Computed values

Calculations on Sr2TiRuO6 (P4/mmm, #123) with DFT-PBEsol yield a density of states N(E) averaged over approximately EF ± 0.2 eV of 0.349 states/eV per atom. With rev-vdW-DF2, we obtain for Ag3As (Pmm2) (+1% biaxial strain in the (001) plane) a density of states N(E) averaged over approximately EF ± 0.2 eV of 0.315 states/eV per atom, a mean Fermi speed of 7.063 10⁵ m/s, a strain energy of 0.998 meV/atom and a mean biaxial stress (tension positive) of 0.874 GPa. Calculations on Ga2S2Se (P-3m1) (at 1 GPa) with rVV10 yield a density of states N(E) averaged over approximately EF ± 0.2 eV of 0.544 states/eV per atom. Calculations on LaAgCu (P-6m2, #187) with DFT-PBE yield a density of states N(E) averaged over approximately EF ± 0.2 eV of 0.717 states/eV per atom and a mean Fermi speed of 4.788 10⁵ m/s. With DFT-PBE, we obtain for a two-dimensional structure of HfMoZr2Te8 (remark: doubtful) a density of states N(E) averaged over approximately EF ± 0.2 eV of 0.515 states/eV per atom. With LDA (VWN), we obtain for InY6Li (P-6m2, #187) a density of states N(E) averaged over approximately EF ± 0.2 eV of 1.504 states/eV per atom. With DFT-r2SCAN, we obtain for CaF2-type CoSi2 a density of states N(E) averaged over approximately EF ± 0.2 eV of 0.323 states/eV per atom and a mean Fermi speed of 7.883 10⁵ m/s. With DFT-PBE, we obtain for Fe2Ni3 (R-3m) (-0.75% biaxial strain in the (0001) plane) a density of states N(E) averaged over approximately EF ± 0.2 eV of 1.105 states/eV per atom, a degree of spin polarisation around EF of -57.01 % and a maximum local spin moment of 2.462 Bohr magnetons.